NaMgH3 in Pnma by r2SCAN shifted to the HSE06 gap => direct absorption edge (α = 1 μm⁻¹) 5.14 eV, calculated onset energy in excess of the band gap E_g 0.61 eV, direct absorption edge (α = 10 μm⁻¹) 5.57 eV, direct absorption coefficient at 589 nm 0.00 per μm, η_max of an ideal 0.5 μm thick solar cell (direct transitions only) 0.0 %
C8H8ClNO in Cc by r2SCAN+rVV10 shifted to the HSE06 gap => direct absorption edge (α = 1 μm⁻¹) 4.60 eV, calculated onset energy in excess of the band gap E_g 0.05 eV, direct absorption edge (α = 10 μm⁻¹) 4.63 eV, direct absorption coefficient at 589 nm 0.00 per μm, η_max of an ideal 0.5 μm thick solar cell (direct transitions only) 0.0 %
orthorhombic AlLiOS in Pmc21, No. 26 by r2SCAN shifted to the HSE06 gap => direct absorption edge (α = 1 μm⁻¹) 5.94 eV, calculated onset energy in excess of the band gap E_g 0.80 eV, direct absorption edge (α = 10 μm⁻¹) 6.26 eV, direct absorption coefficient at 589 nm 0.00 per μm, η_max of an ideal 0.5 μm thick solar cell (direct transitions only) 0.0 %
KRhSnO4 in Imma by r2SCAN shifted to the HSE06 gap => direct absorption edge (α = 1 μm⁻¹) 3.30 eV, calculated onset energy in excess of the band gap E_g 0.22 eV, direct absorption edge (α = 10 μm⁻¹) 3.84 eV, direct absorption coefficient at 589 nm 0.00 per μm, η_max of an ideal 0.5 μm thick solar cell (direct transitions only) 2.3 %
trigonal GdInO4Rb2 in P-3m1, No. 164 by r2SCAN shifted to the HSE06 gap => direct absorption edge (α = 1 μm⁻¹) 3.81 eV, calculated onset energy in excess of the band gap E_g 0.30 eV, direct absorption edge (α = 10 μm⁻¹) 4.67 eV, direct absorption coefficient at 589 nm 0.00 per μm, η_max of an ideal 0.5 μm thick solar cell (direct transitions only) 0.4 %
monoclinic B2Ba2S6Sr in C2/m, No. 12 by r2SCAN+rVV10 shifted to the HSE06 gap => direct absorption edge (α = 1 μm⁻¹) 3.80 eV, calculated onset energy in excess of the band gap E_g 0.71 eV, direct absorption edge (α = 10 μm⁻¹) 4.22 eV, direct absorption coefficient at 589 nm 0.00 per μm, η_max of an ideal 0.5 μm thick solar cell (direct transitions only) 0.8 %
monoclinic calcium amidoborane (CaB2N2H10) in C2, No. 5 by r2SCAN+rVV10 shifted to the HSE06 gap => direct absorption edge (α = 1 μm⁻¹) 5.82 eV, calculated onset energy in excess of the band gap E_g 0.63 eV, direct absorption edge (α = 10 μm⁻¹) 6.81 eV, direct absorption coefficient at 589 nm 0.00 per μm, η_max of an ideal 0.5 μm thick solar cell (direct transitions only) 0.0 %
trigonal potassium pentavanadate (K3V5O14) in P31m, No. 157 by r2SCAN shifted to the HSE06 gap => direct absorption edge (α = 1 μm⁻¹) 3.61 eV, calculated onset energy in excess of the band gap E_g 0.08 eV, direct absorption edge (α = 10 μm⁻¹) 3.73 eV, direct absorption coefficient at 589 nm 0.00 per μm, η_max of an ideal 0.5 μm thick solar cell (direct transitions only) 0.8 %